Computed values

HSE06 ΔSCF on r²SCAN geometries predicts that the metal atom (of those within 4 Å) whose 1s level changes most at an O vacancy (charge +2) in InGaZnO₄ (amorphous, quench rate = 270 K/ps) (remark: not checked against measurements; a learned potential made the glass; without the cell's charged background, about 0.2 eV higher per unit of positive charge; some sites aren't minima in HSE06; some sites include a lasting rearrangement of the glass) has an average In 3d binding energy shift for 13 sites occupied by In, with respect to the In average in the defect-free film of 0.48 eV, an In 3d CLS (min. of 13 In sites, site BE minus average In BE in the defect-free film) of 0.02 eV, a highest indium 3d binding-energy shift among the 13 sites occupied by indium, with that element's mean in the defect-free film taken as zero of 0.88 eV, an In 3d BE shift vs. the defect-free film's In mean (average of the 4 sites with 4 O as bonded neighbors) of 0.70 eV and an In 3d BE shift vs. the defect-free film's In mean (average of the 7 sites with 5 O as bonded neighbors) of 0.36 eV.